First-principles data

formula; space group; method; result
MgTi2Pd9; P4/mmm; r²SCAN; "3d orbital population per Ti atom (occupied states) 2.6; normalized first moment of the occupied Ti 3d projected density of states about EF -2.51 eV; 4d orbital population per Pd atom (occupied states) 9.3; normalized first moment of the occupied Pd 4d projected density of states about EF -2.92 eV"
rhombohedral ZnCaPBr; R-3m; r2SCAN+rVV10; "3d orbital population per Zn atom (occupied states) 10; occupied Zn 3d band center relative to the valence band maximum -7.02 eV; 3p orbital population per P atom (occupied states) 4.8; occupied P 3p band center relative to the valence band maximum -2.50 eV; 4p orbital population per Br atom (occupied states) 5.7; occupied Br 4p band center relative to the valence band maximum -3.21 eV"
monoclinic Sn2OF2; P2_1/m; r2SCAN+rVV10; "2p orbital population per F atom (occupied states) 5.6; occupied F 2p band center relative to the valence band maximum -5.55 eV"
hexagonal ZnNi3YB; P6/mmm; r²SCAN; "4d orbital population per Y atom (occupied states) 2.3; normalized first moment of the occupied Y 4d projected density of states about EF -2.94 eV; 3d orbital population per Ni atom (occupied states) 8.8; normalized first moment of the occupied Ni 3d projected density of states about EF -2.46 eV; 3d orbital population per Zn atom (occupied states) 9.9; normalized first moment of the occupied Zn 3d projected density of states about EF -7.54 eV"
tetragonal ZnAu2Cu; I4/mmm; r²SCAN; "3d orbital population per Cu atom (occupied states) 9.8; normalized first moment of the occupied Cu 3d projected density of states about EF -2.63 eV; 5d orbital population per Au atom (occupied states) 9.8; normalized first moment of the occupied Au 5d projected density of states about EF -4.97 eV; 3d orbital population per Zn atom (occupied states) 10; normalized first moment of the occupied Zn 3d projected density of states about EF -7.80 eV"
orthorhombic Ga5Ru6Hf; Cmmm; r²SCAN; "5d orbital population per Hf atom (occupied states) 2.8; normalized first moment of the occupied Hf 5d projected density of states about EF -2.89 eV; 4d orbital population per Ru atom (occupied states) 7.4; normalized first moment of the occupied Ru 4d projected density of states about EF -2.10 eV; 4s orbital population per Ga atom (occupied states) 1.0; normalized first moment of the occupied Ga 4s projected density of states about EF -7.34 eV"
tetragonal Pt12TiMg3; P4/mmm; r²SCAN; "3d orbital population per Ti atom (occupied states) 2.8; normalized first moment of the occupied Ti 3d projected density of states about EF -2.95 eV; 5d orbital population per Pt atom (occupied states) 9.0; normalized first moment of the occupied Pt 5d projected density of states about EF -3.43 eV"
Ba8Sr2Ag; C2/m; r²SCAN; "5p orbital population per Ba atom (occupied states) 6.0; normalized first moment of the occupied Ba 5p projected density of states about EF -14.66 eV; 4d orbital population per Ag atom (occupied states) 9.9; normalized first moment of the occupied Ag 4d projected density of states about EF -5.19 eV"
Ag2BiAlS4; Pmn21; r²SCAN; "3p orbital population per S atom (occupied states) 4.8; occupied S 3p band center relative to the valence band maximum -2.82 eV"
orthorhombic Tl2201; Cmce; r2SCAN+U; "3d orbital population per Cu atom (occupied states) 9.2; occupied Cu 3d band center relative to the valence band maximum -3.96 eV; 2p orbital population per O atom (occupied states) 5.0; occupied O 2p band center relative to the valence band maximum -3.15 eV"
orthorhombic CoZr3Si2; Pnma; r²SCAN; "4d orbital population per Zr atom (occupied states) 3.1; normalized first moment of the occupied Zr 4d projected density of states about EF -2.03 eV; 3d orbital population per Co atom (occupied states) 7.9; normalized first moment of the occupied Co 3d projected density of states about EF -2.08 eV; 3p orbital population per Si atom (occupied states) 3.1; normalized first moment of the occupied Si 3p projected density of states about EF -2.88 eV"
tetragonal Ir2Nb2Y; I4/mmm; r²SCAN; "4d orbital population per Y atom (occupied states) 1.9; normalized first moment of the occupied Y 4d projected density of states about EF -2.31 eV; 4d orbital population per Nb atom (occupied states) 4.2; normalized first moment of the occupied Nb 4d projected density of states about EF -2.97 eV; 5d orbital population per Ir atom (occupied states) 7.8; normalized first moment of the occupied Ir 5d projected density of states about EF -3.82 eV"
orthorhombic Ga2Sc3Y; Immm; r²SCAN; "4p orbital population per Ga atom (occupied states) 2.8; normalized first moment of the occupied Ga 4p projected density of states about EF -1.77 eV"
triclinic CrRbAs2O7; P-1; r2SCAN+U; "4p orbital population per As atom (occupied states) 1.2; occupied As 4p band center relative to the valence band maximum -5.41 eV; 2p orbital population per O atom (occupied states) 5.0; occupied O 2p band center relative to the valence band maximum -3.09 eV"
C14 Laves phase Zn2Mg; -; r²SCAN; "3d orbital population per Zn atom (occupied states) 10; normalized first moment of the occupied Zn 3d projected density of states about EF -7.96 eV"
monoclinic HgAg2SiTe2Se2; C2; r2SCAN+rVV10; "4d orbital population per Ag atom (occupied states) 9.9; occupied Ag 4d band center relative to the valence band maximum -3.70 eV; 5d orbital population per Hg atom (occupied states) 10; occupied Hg 5d band center relative to the valence band maximum -6.99 eV; 3p orbital population per Si atom (occupied states) 2.4; 5s orbital population per Te atom (occupied states) 1.8"
Sr2PH; P21/c; r²SCAN; "3p orbital population per P atom (occupied states) 5.0; occupied P 3p band center relative to the valence band maximum -0.79 eV; 1s orbital population per H atom (occupied states) 1.6; occupied H 1s band center relative to the valence band maximum -2.96 eV"
K8I3Br4Cl; R-3m; r2SCAN+rVV10; "3p orbital population per K atom (occupied states) 6.0; occupied K 3p band center relative to the valence band maximum -12.06 eV; 5p orbital population per I atom (occupied states) 5.7; occupied I 5p band center relative to the valence band maximum -0.50 eV; 4p orbital population per Br atom (occupied states) 5.8; occupied Br 4p band center relative to the valence band maximum -1.09 eV"
monoclinic CoNaKCl4; P2_1/m; r2SCAN+U+rVV10; "3p orbital population per K atom (occupied states) 6.0; occupied K 3p band center relative to the valence band maximum -11.70 eV; 3d orbital population per Co atom (occupied states) 7.2; occupied Co 3d band center relative to the valence band maximum -2.67 eV; 3p orbital population per Cl atom (occupied states) 5.7; occupied Cl 3p band center relative to the valence band maximum -1.65 eV"
monoclinic Sc5Se6; C2/m; r²SCAN; "3d orbital population per Sc atom (occupied states) 1.8; 4p orbital population per Se atom (occupied states) 4.7; normalized first moment of the occupied Se 4p projected density of states about EF -4.57 eV"
cubic CrTlFr2F6; Fm-3m; r2SCAN+U; "6s orbital population per Tl atom (occupied states) 1.9; occupied Tl 6s band center relative to the valence band maximum -2.79 eV; 6p orbital population per Tl atom (occupied states) 0.5; occupied Tl 6p band center relative to the valence band maximum -4.76 eV; 3d orbital population per Cr atom (occupied states) 3.9; occupied Cr 3d band center relative to the valence band maximum -1.84 eV"
monoclinic TiY2Tl2S6; C2/m; r2SCAN+rVV10; "3p orbital population per S atom (occupied states) 4.7; occupied S 3p band center relative to the valence band maximum -2.59 eV"
hexagonal Al3RuY3Si2; P-62m; r²SCAN; "4d orbital population per Y atom (occupied states) 2.1; normalized first moment of the occupied Y 4d projected density of states about EF -2.45 eV; 4d orbital population per Ru atom (occupied states) 7.5; normalized first moment of the occupied Ru 4d projected density of states about EF -1.92 eV; 3p orbital population per Al atom (occupied states) 2.1; normalized first moment of the occupied Al 3p projected density of states about EF -3.14 eV"
hexagonal PtSrGe; P-6m2; r²SCAN; "5d orbital population per Pt atom (occupied states) 9.2; normalized first moment of the occupied Pt 5d projected density of states about EF -3.32 eV; 4s orbital population per Ge atom (occupied states) 1.6; normalized first moment of the occupied Ge 4s projected density of states about EF -8.67 eV; 4p orbital population per Ge atom (occupied states) 3.3; normalized first moment of the occupied Ge 4p projected density of states about EF -2.75 eV"
hexagonal In3IrLa3Ge2; P-62m; r²SCAN; "5s orbital population per In atom (occupied states) 1.1; normalized first moment of the occupied In 5s projected density of states about EF -6.11 eV; 5p orbital population per In atom (occupied states) 1.9; normalized first moment of the occupied In 5p projected density of states about EF -3.14 eV; 4s orbital population per Ge atom (occupied states) 1.3; normalized first moment of the occupied Ge 4s projected density of states about EF -8.56 eV"
hexagonal Ru3LaB2; P6/mmm; r²SCAN; "5d orbital population per La atom (occupied states) 2.1; normalized first moment of the occupied La 5d projected density of states about EF -2.61 eV; 4f orbital population per La atom (occupied states) 0.3; normalized first moment of the occupied La 4f projected density of states about EF -1.49 eV; 4d orbital population per Ru atom (occupied states) 7.2; normalized first moment of the occupied Ru 4d projected density of states about EF -2.39 eV"
monoclinic Al8GaZn2; C2/m; r²SCAN; "3d orbital population per Zn atom (occupied states) 9.9; normalized first moment of the occupied Zn 3d projected density of states about EF -7.97 eV; 4s orbital population per Ga atom (occupied states) 1.2; normalized first moment of the occupied Ga 4s projected density of states about EF -5.80 eV; 4p orbital population per Ga atom (occupied states) 2.1; normalized first moment of the occupied Ga 4p projected density of states about EF -4.58 eV"
monoclinic C10H16N2S2; C2/c; r2SCAN+rVV10; "2p orbital population per C atom (occupied states) 2.8; occupied C 2p band center relative to the valence band maximum -5.42 eV; 1s orbital population per H atom (occupied states) 0.7; occupied H 1s band center relative to the valence band maximum -5.50 eV; 2p orbital population per N atom (occupied states) 3.0; occupied N 2p band center relative to the valence band maximum -5.49 eV"
rhombohedral TaNp3Na4N8; R-3m; r²SCAN; "2p orbital population per N atom (occupied states) 3.9; normalized first moment of the occupied N 2p projected density of states about EF -3.32 eV"
orthorhombic CuY2Ge4; Amm2; r²SCAN; "4d orbital population per Y atom (occupied states) 2.2; normalized first moment of the occupied Y 4d projected density of states about EF -2.70 eV; 3d orbital population per Cu atom (occupied states) 9.7; normalized first moment of the occupied Cu 3d projected density of states about EF -4.00 eV; 4s orbital population per Ge atom (occupied states) 1.4; normalized first moment of the occupied Ge 4s projected density of states about EF -8.77 eV"
monoclinic Au2PdSr6N; P2_1/c; r²SCAN; "4d orbital population per Pd atom (occupied states) 9.8; normalized first moment of the occupied Pd 4d projected density of states about EF -2.73 eV; 5d orbital population per Au atom (occupied states) 9.9; normalized first moment of the occupied Au 5d projected density of states about EF -4.60 eV; 2p orbital population per N atom (occupied states) 4.9; normalized first moment of the occupied N 2p projected density of states about EF -1.90 eV"
BaAu10Sb; Pmmm; r²SCAN; "5p orbital population per Ba atom (occupied states) 6.0; normalized first moment of the occupied Ba 5p projected density of states about EF -13.66 eV; 5d orbital population per Au atom (occupied states) 9.8; normalized first moment of the occupied Au 5d projected density of states about EF -4.28 eV; 5s orbital population per Sb atom (occupied states) 2.0; normalized first moment of the occupied Sb 5s projected density of states about EF -8.86 eV"